DFT results

r2SCAN+U shifted to the HSE06 gap gives Ba2VOF6 (space group Cc) a refractive index n at 589 nm for polarisation normal to (100) of 1.59, a refractive index at 589 nm for light polarized along b of 1.60 and a refractive index nc at 589 nm of 1.76.